First-principles data

According to r2SCAN+U, tetragonal V<sub>2</sub>BeO<sub>2</sub>F<sub>2</sub> [I4<sub>1</sub>md] has a crystallographic density D<sub>x</sub> of 4.32 g/cc.
At the r2SCAN+rVV10 level, ZnSnSb2 [I-42d] shows a crystallographic density D<sub>x</sub> of 5.72 g/cc, an energy relative to competing phases of -41 meV/atom and an energy of cohesion of 2.77 eV/atom. Experimentally, it has a density of 5.752 g/cm³ (chalcopyrite, X-ray).
At the r2SCAN+rVV10 level, monoclinic Pd<sub>2</sub>AgBr<sub>5</sub> [C2/c] shows a crystallographic density D<sub>x</sub> of 5.65 g/cc, an energy relative to competing phases of 49 meV/atom and an energy of cohesion of 2.79 eV/atom.
According to PBE, tetragonal Nb<sub>3</sub>U [P4/mmm] has a crystallographic density D<sub>x</sub> of 11.26 g/cc, an energy of cohesion of 6.59 eV/atom and a DOS at the Fermi level of 2.01 per eV per atom.
At the r2SCAN+rVV10 level, triclinic Zr<sub>2</sub>Se<sub>5</sub>S [P-1] shows a crystallographic density D<sub>x</sub> of 5.40 g/cc, an energy relative to competing phases of 6 meV/atom and an energy of cohesion of 4.85 eV/atom.
According to PBE, LiBaBi [P63/mmc] has a crystallographic density D<sub>x</sub> of 5.79 g/cc, an energy relative to competing phases of -87 meV/atom and an energy of cohesion of 2.87 eV/atom.
At the r2SCAN+rVV10 level, Cs4CrSiP4 [I222] shows a crystallographic density D<sub>x</sub> of 3.75 g/cc, an energy relative to competing phases of 44 meV/atom, an energy of cohesion of 3.14 eV/atom and a DOS at the Fermi level of 0.28 per eV per atom.
According to r2SCAN, HfSnO4 [P2/c] has a crystallographic density D<sub>x</sub> of 8.27 g/cc, an energy relative to competing phases of 29 meV/atom and an energy of cohesion of 6.30 eV/atom.
According to r2SCAN+D3, orthorhombic Cu<sub>3</sub>PSe<sub>4</sub> [Pmn2<sub>1</sub>] has a crystallographic density D<sub>x</sub> of 5.58 g/cc and an energy relative to competing phases of -32 meV/atom.
According to r2SCAN, monoclinic Na<sub>3</sub>CrP<sub>2</sub>O<sub>8</sub> [C2/m] has a crystallographic density D<sub>x</sub> of 3.32 g/cc, an energy relative to competing phases of -9 meV/atom and an energy of cohesion of 5.04 eV/atom.
At the r2SCAN level, orthorhombic BiRhPm [Pnma] shows a crystallographic density D<sub>x</sub> of 10.79 g/cc, an energy relative to competing phases of -10 meV/atom and a DOS at the Fermi level of 0.57 per eV per atom.
At the r2SCAN level, cubic Na<sub>2</sub>Ba<sub>2</sub>O<sub>6</sub> [I2<sub>1</sub>3] shows a crystallographic density D<sub>x</sub> of 4.55 g/cc and an energy of cohesion of 3.95 eV/atom.